| formula | space group | case | theory | remark | result |
|---|---|---|---|---|---|
| hexagonal TaN | P-62m, hexagonal | migration of the germanium interstitial | RPBE on r2SCAN geometries | not checked against measurements; may not be converged with the cell's size | highest saddle-point energy along the Ge diffusion path relative to bulk Ge 10.94 eV |
| reactant complex of the gas-phase ligand exchange Rh(hfac)(CO)2 + AlH(CH3)2 → RhH(CO)2 + Al(hfac)(CH3)2 | - | singlet; hfac: hexafluoroacetylacetonate | ωB97M-V//ωB97X-D3(BJ) | not checked against measurements | ΔH(298 K) relative to separated reactants -82.9 kJ mol⁻¹ |
| amorphous indium gallium zinc oxide with an atomic ratio of In:Ga:Zn = 3:2:1 | - | O atom (neighbours Zn at 1.98 Å (which has 4 O), In at 2.09 Å (5 O), In at 2.15 Å (5 O), In at 2.43 Å (5 O); 2.58 Å from the defect) at interstitial H (charge -1; as H on metal; nearest metals Zn at 1.8 Å, In at 1.8 Å, In at 2.7 Å, Zn at 3.3 Å and Zn at 3.3 Å) | LAK ΔSCF on r2SCAN geometries | not checked against measurements; a learned potential made the glass; usually not the lowest form at this charge; without the cell's charged background, about 0.2 eV higher per unit of positive charge | O 1s core-level shift (CLS) from the mean O binding energy in the pristine film -0.20 eV |
| isolated Rh adatom at the B-type step (triangular microfacet) on Pt(111) | - | - | transition-state theory on PBEsol | the same calculation in r2SCAN+rVV10 missed its lab check on barriers; functionals disagree on its spin | terrace site-to-site jump frequency per path at 25 °C 1.2e+08 s⁻¹; terrace site-to-site jump frequency per path at 100 °C 8.7e+08 s⁻¹; terrace site-to-site jump frequency per path at 250 °C 8.6e+09 s⁻¹; terrace site-to-site jump frequency per path at 400 °C 3e+10 s⁻¹ |
| zircon (ZrSiO4) | - | F(O)–H(i) pair, charge +1, spin 1/2, about C1 symmetry, nucleus: O with 1 Si at 1.61 Å and 2 Zr at 2.12 to 2.20 Å, 2.12 Å from the atom with the most spin | DD-PBE0 on HSE06 geometries | this charge is never the stable one | isotropic part of the ¹⁷O hyperfine tensor 6.24 MHz; ¹⁷O dipolar hyperfine coupling T (A∥ = a_iso + 2T) -3.13 MHz; eQV_zz/h at the ¹⁷O nucleus 2.90 MHz; local spin population from Voronoi analysis 0.049 electrons |
| diamond cubic Si | Fd-3m, cubic | Au(Si)–Sb(Si) pair, charge 0, spin 1, about C3v symmetry, nucleus: Si with 4 Si at 2.34 to 2.36 Å, 5.85 Å from the atom with the most spin, mean of 3 alike | PBEsol on HSE06 geometries | the ground state is unsure | local spin population from Voronoi analysis 0.020 electrons |
| clean (100) surface of MgO | - | reaction Mg* + 2 Hdmae(g) → Mg vacancy holding 2 H + Mg(dmae)2(g) (dmae = 2-dimethylaminoethoxide) at a top Mg atom (originally bonded to 5 O), periodic surface cell, 1.41 nm² in area | RPBE//r2SCAN+rVV10 | r2SCAN+rVV10 missed its lab check on which materials etch | overall ΔE per removed atom 1.52 eV |
| adsorbate-free Ta(110) surface | - | ordered monolayer of the sulfonic acid C12H26O3S (R-SO3H → RSO3* + ½ H2, R = dodecyl), molecules packed at 3.72 per nm², 2 to a cell | optB88-vdW on rev-vdW-DF2 geometries | this kind of calculation missed its lab check; such changes were mostly too negative; noisy by about 0.05 eV | ΔWF upon coating -2.72 eV |
| HF on Si-terminated tetragonal MoSi2(112) with 9.7 preadsorbed F atoms per nm² | - | slab area 1.24 × 10⁻¹⁴ cm² per cell | RPBE//rev-vdW-DF2 | the same calculation in rev-vdW-DF2 missed its lab check on clean surfaces; the surface itself rearranges; may include a further rebuilding of the surface | ΔE_ads (negative for stable adsorption) -0.07 eV; E_ads − E_ads(clean surface), positive if weaker 0.02 eV |
| cleavage of one Br atom from adsorbed SiBr2 to form SiBr* and Br* on the Sc/Si termination of ScSi(010) (axes chosen so that c < a < b) | - | - | harmonic transition-state theory on RPBE//rev-vdW-DF2 | no saddle was found on the path | base-10 logarithm of the forward reaction rate constant in s⁻¹ at 200 °C 13.0; base-10 logarithm of the forward reaction rate constant in s⁻¹ at 300 °C 13.1; base-10 logarithm of the forward reaction rate constant in s⁻¹ at 400 °C 13.1; log10 of the reaction probability per incident gas molecule at 300 °C 0.0 |
| N diffusion toward the bulk at the Ru(10-11) surface | - | N areal density 1.5 nm⁻², from the energetically preferred site in the top 2.15 Å to that 2.15–4.3 Å below the surface | BEEF-vdW + harmonic transition-state theory on rescaled rev-vdW-DF2 geometries and vibrations | the same calculation in rev-vdW-DF2 missed its lab check | common logarithm of the first-order rate constant (s⁻¹) at 200 °C -5.5; common logarithm of the first-order rate constant (s⁻¹) at 300 °C -2.2; common logarithm of the first-order rate constant (s⁻¹) at 400 °C 0.0 |
| theta-Al2O3 | C2/m, monoclinic | Mg(Al)–Si(Al) pair, charge +1, spin 1/2, on the Al site with 4 O at a mean 1.77 Å and the Al site with 6 O at a mean 1.93 Å, about C1 symmetry, nucleus: O with 3 Al at 1.77 to 1.88 Å, 2.6 Å from the atom with the most spin | DFT-HSE06 | HSE06, which gave the structure, may spread the hole too far | isotropic part of the ¹⁷O hyperfine tensor -13.6 MHz; ¹⁷O dipolar hyperfine coupling T (A∥ = a_iso + 2T) -12.2 MHz; eQV_zz/h at the ¹⁷O nucleus 3.95 MHz; quadrupolar asymmetry parameter η_Q 0.30; local spin population from Voronoi analysis 0.068 electrons; N_s↑ − N_s↓ in the atom's PAW sphere 0.002 electrons |
| adsorbed Co monomer on Ag(111) stretched biaxially by 3% | - | - | DFT-PBEsol | the same calculation in r2SCAN+rVV10 missed its lab check on metal adatoms | ΔE_ads from the free atom (negative = exothermic) -2.764 eV |
| amorphous Si2N2O with 1.7 NH2, 3.4 OH and 3.4 NH per nm² | - | O atom (in C2HF3O2; bonded to C, and to Si of the surface) of reacted CF3COOH (inserted into a surface Si-N bond), coverage 0.85 per nm² | r2SCAN ΔSCF on r2SCAN+rVV10 geometries | its lab check passed, but had no case like this; one small patch, and a learned potential made the glass; the surface is metastable, as it has a lower form; other products may be lower | O 1s BE (vs. E_vac of the adsorbate-free surface, one-point calibration to experiment) 537.54 eV; O 1s binding energy shift relative to the substrate peak 1.19 eV; initial-state component of the O 1s binding energy shift with respect to the substrate line 0.83 eV; relaxation contribution to the O 1s chemical shift with respect to the substrate peak 0.36 eV |
| the aqueous cleavage of the Si-N bond of Si(OH)3-NHSiH3 (a cluster model of silicon nitride) by acid hydrolysis with H3O⁺ | - | 2 further explicit waters, etchant at 1 mol/L, associative path | ωB97M-V/C-PCM//B3LYP-D4 | this method missed its lab check; the change with temperature is unreliable; ωB97M-V's Si-N barriers are far below those from measured etch rates | log₁₀(k_TST/s⁻¹) per bond (80 °C, [etchant] = 1 M) 6.2; log₁₀(k_TST/s⁻¹) per bond (160 °C, [etchant] = 1 M) 5.8 |
| *CH3C(N)NCH2O + *O → *CH3C(N)NCHO + *OH on Cu(111) | - | - | rev-vdW-DF2 | not checked against measurements | energy of reaction with all species adsorbed separately -0.94 eV |
| reaction Co(cyclo[C(CHCH3)CHCHCHCH])(EtCp)* → Co(EtCp)* + cyclo[C(CHCH3)CHCHCHCH]* on Co(0001) | - | - | harmonic transition-state theory on RPBE//rev-vdW-DF2 | an adsorbate's ring lies on the surface, and has nearly left its metal | base-10 logarithm of the forward reaction rate constant in s⁻¹ at 200 °C 1.6; base-10 logarithm of the forward reaction rate constant in s⁻¹ at 300 °C 3.6; base-10 logarithm of the forward reaction rate constant in s⁻¹ at 400 °C 5.0 |
| 4H-SiC | P6_3mc, hexagonal | Gd(C) defect, 4H phase, Gd displaced from the quasi-cubic C site on relaxation, +2 charge state with 1 unpaired spin, 1×10²⁰ defects per cm³, without phonon-electron scattering | PBEsol (partly with r2SCAN force constants) + T-matrix and Boltzmann transport | the same calculation in r2SCAN missed its lab check on dopants that give free carriers; the defect's scattering is probably a little low; leaves out scattering by the defect's spin or reorientation; from a small supercell, whose images affect the defect strongly; rough, as its distortion may be an artifact of one k-point | average inverse relaxation time for phonon-defect scattering at 2 THz 31 ns⁻¹; average inverse relaxation time for phonon-defect scattering at 3 THz 93 ns⁻¹; average inverse relaxation time for phonon-defect scattering at 4 THz 230 ns⁻¹; average inverse relaxation time for phonon-defect scattering at 6 THz 130 ns⁻¹; average inverse relaxation time for phonon-defect scattering at 8 THz 240 ns⁻¹; average inverse relaxation time for phonon-defect scattering at 12 THz 240 ns⁻¹ |
| Ir atom inserted into amorphous ZrO2 | - | total charge +3, E_F halfway between the band edges, sample mean over cells with the metal at each cell's lowest-energy site | PBEsol on r2SCAN geometries | not checked against measurements; a learned potential made the glass | solution energy referenced to bulk Ir 2.53 eV; solution energy relative to a free Ir atom -5.84 eV |
| pyridine adsorbed on amorphous Ta2O5 with 4.7 OH per nm² | - | molecular adsorption, coverage 0.79 nm⁻² | ωB97M-V//r2SCAN+rVV10 | not checked against measurements; distant slab atoms move, so it may depend on the cell's size; one small patch, and a learned potential made the glass; the surface is metastable, as it has a lower form | binding energy to the surface (negative if bound) -1.54 eV |
| HfZrO4 | Pc, monoclinic | N(O) defect, 2Hf+2Zr-coordinated O site (mean 2.19 Å), net spin polarization 1 μB in the +6 charge state and 0 μB in the +5 charge state | DFT-r2SCAN | it has rearranged away from the named sites; one charge is never the lowest (negative U); an unsure charge correction; one charge would lose its carrier to a band; a lower structure may be missing; the host also self-traps holes; such barriers missed their lab check, and real ones can be far lower | hole capture barrier E_b (classical, CCD, initial charge state q = +5) 0.58 eV |
| unfunctionalized (10-10) face of ZnO in the wurtzite structure | - | N atom (in C6H18N3Sn; bonded to 2 C and Sn) of the adsorbed product of the step Sn(NMe2)4 → Sn(NMe2)3* + NMe2*, surface concentration Γ = 0.75 nm⁻² | r2SCAN ΔSCF on r2SCAN+rVV10 geometries | not checked against measurements; the product may have lower forms | N 1s core-electron binding energy shift (ΔCEBE) relative to N attached to 2 C and one Sn in gaseous Sn(N(CH3)2)4 0.02 eV; N 1s BE shift (initial-state only, vs. N bound to 2 C and Sn in TDMASn gas) 1.07 eV; ΔE_FS(N 1s) relative to N bonded to 2 C and Sn in gaseous Sn(NMe2)4 -1.05 eV |
| surface reaction AlI3(ads) → AlI2(ads) + I(ads) on Al3Sc(111) (Al/Sc termination, Al precoverage 16.4 nm⁻²) | - | slab area 1.16 × 10⁻¹⁴ cm² per cell | r2SCAN+rVV10//rev-vdW-DF2 | the same calculation in rev-vdW-DF2 missed its lab check on clean surfaces' barriers; the surface itself rearranges; the layer rearranges into a lower form than its reference; an adsorbed state may be short-lived; counts from the reactant's rearranged layer | intrinsic activation energy of the surface step, from the adsorbed reactant 0.25 eV |
| a single Sn adatom on monolayer 1T-HfS2 | - | - | HSE06//r2SCAN+rVV10 | the same calculation in r2SCAN+rVV10 missed its lab check on barriers; the program warned about an electronic state; may depend on the cell and k-mesh | surface migration energy by the hopping mechanism, easiest direction 0.388 eV |
| substitutional F at the O site in a-InGaZnO with In:Ga:Zn = 1:2:1 | - | in place of an O atom that had three Ga nearest neighbors at 1.88, 1.93 and 1.98 Å | HISS | a learned potential made the glass; not checked against measurements; one site in one model | Fermi level, counted upwards from the conduction band minimum, at which the ion takes two electrons and parts into a neutral O vacancy and a distant ion (charge +1) 0.51 eV |
| amorphous ZrF4 | - | ligand transfer F* + Si(CH3)4 → CH3* + SiF(CH3)3, which hands CH3 to a top Zr atom (originally bonded to 6 F), 1.39 nm² cell | HSE06-D3(BJ)//r2SCAN+rVV10 | not checked against measurements; one site of one small amorphous model | adsorption energy of the unreacted molecule (negative = exothermic) -0.55 eV; energy of the separated products relative to the separated reactants 0.79 eV; energy change from the separated reactants to the products as adsorbed, desorption not included -0.14 eV; product desorption energy 0.92 eV |
| C2H6 on a fluorinated rutile SnO2(110) slab with 4.7 terminal and 4.7 bridging F per square nanometre | - | molecular adsorption, coverage 0.78 nm⁻² | RPBE-D3//r2SCAN+rVV10 | not checked against measurements; depends on the slab's thickness | binding energy to the surface (negative if bound) -0.19 eV |
| hydroxylated anatase TiO2(001), with 4.7 terminal OH per nm² | - | reaction O-TiI3* + H2O → O-TiI2(OH)* + HI (co-reactant's ligand exchange; following O-H* + TiI4 → O-TiI3* + HI; the grafted Ti is bonded to one O and one OH of the surface), 1.28 nm² cell | RPBE//r2SCAN+rVV10 | r2SCAN+rVV10 missed its lab check on barriers; a higher saddle may lie on the way; the barrier may be largely the molecule's release from another site; the saddle covers only part of the step | activation energy from the adsorbed state 0.63 eV; saddle-point energy relative to the separated reactants 0.35 eV; reverse activation barrier with an intermediate as starting state 0.67 eV; overall barrier height, largest energy difference between any state and a later, higher one, counting desorption 0.63 eV |
| non-crystalline Ga-Zn oxide of metal composition Ga:Zn = 2:1 | - | Ga atom (bonded to 4 O and 1 H; to 4 O without the defect; 1.75 Å from the defect) at an O vacancy holding one H (charge -1; as H on metal; the missing O was bonded to 2 Ga and 2 Zn; nearest metals Ga at 1.8 Å, Zn at 2.1 Å, Zn at 2.1 Å, Ga at 2.4 Å and Ga at 3.3 Å) | HSE06 on r2SCAN geometries | such values missed their lab check; a learned potential made the glass; metals trap two of the electrons; includes a lasting rearrangement of the glass | gallium-71 quadrupolar coupling C_Q 7.2 MHz |
| GaN(0001) slab with F at three per four uppermost Ga atoms, after 1.9 N per nm² were each swapped for 3 F | - | periodic surface cell, 1.05 nm² in area | HSE06//r2SCAN+rVV10 | the polar slab has an unscreened field | vacuum potential energy step change from the unmodified surface, relative to the deep-slab potential -0.17 eV |
| Ni | Fm-3m | interstitial He, in the lowest form on its migration path | RPBE | this method missed its lab check | isotropic elastic dipole (positive for lattice expansion) 10.2 eV |
| amorphous indium gallium zinc oxide with an atomic ratio of In:Ga:Zn = 4:2:3 | - | Zn atom (bonded to 3 O; to 4 O without the defect; 3.77 Å from the defect) at an O vacancy with one H 2.7 Å away (charge -1; as H on metal; the missing O was bonded to 1 In, 1 Ga and 1 Zn; the metals nearest to the vacant site are Zn at 1.8 Å, In at 1.8 Å, In at 2.8 Å, In at 2.9 Å and Ga at 3.1 Å) | LAK on r2SCAN geometries | such values missed their lab check; a learned potential made the glass; metals trap two of the electrons, and in HSE06 such forms are almost never as stable as charge +1 | ⁶⁷Zn quadrupole coupling constant (C_Q) 48.2 MHz |